Simulation summary

InGaZnO4 (amorphous, low density, 4.75 g/cm³), In atom (bonded to 5 O at 1.99 to 2.41 Å), defect-free, quenched sample 2 | LAK on r²SCAN geometries (remark: such values missed their lab check, which had only other elements; a learned potential made the glass) | ¹¹⁵In nuclear quadrupole coupling constant (C_Q) -320 MHz